Computed values

## (001) La4Ni2Zn3 surface (P2/m), Zn-terminated, with La beneath
DFT (r2SCAN) results
specific surface energy: 1.00 J m⁻²

## Na2TiCl4 (Pbam), (010) surface, ending in Cl over Na
r2SCAN+U results
specific surface energy: 0.29 J m⁻²